When monoclinic (P21/c) HfO2 with Ba on 3.12% of the cation sites and Ta on 6.25% of the cation sites (stress-free, one quasi-random Hf29Ta2BaO64 cell) is calculated with r2SCAN+rVV10, the monoclinic cell angle is 98.9 deg and the V/N_cation is 34.51 Å^3.
We ran r2SCAN+rVV10 on monoclinic P21/c ZrO2 with 12.5% cation-site Sc doping and 3.12% of O sites vacant for charge compensation (clamped to the polar phase's (001) plane at 0% biaxial strain, in its own lowest orientation, one quasi-random Zr28Sc4O62 cell) and found that its monoclinic cell angle is 98.7 deg, its V/N_cation is 34.70 Å^3 and its average biaxial film stress σ_f (compressive negative) is -1.8 GPa.